Simulation summary

With transition-state theory on HSE06-D3(BJ)//r2SCAN+rVV10, we obtain for the reaction C3H9Si* + H2 → C3H10Si + H* at a full inhibitor layer of (diethylamino)trimethylsilane (bound by SiMe3(NEt2) + H* → SiC3H9* + C4H11N; 0.7 per nm²) on methylated amorphous SiO2 (a model of SiOCH), with 2.8 Si-CH3 and 1.4 OH per nm² (1.45 nm² cell, gas at 10 Pa) (remark: r2SCAN+rVV10 missed its lab check on layers' densities and losses; one patch of a glass that a learned potential made; the slab may have a lower form) a log10 of the net turnover frequency in s⁻¹ at 150 °C, neglecting competing reactions of -28.1, a log10 of the net turnover frequency in s⁻¹ at 250 °C, neglecting competing reactions of -22.2, a log10 of the net turnover frequency in s⁻¹ at 350 °C, neglecting competing reactions of -18.2 and a log10 of the net turnover frequency in s⁻¹ at 450 °C, neglecting competing reactions of -15.3.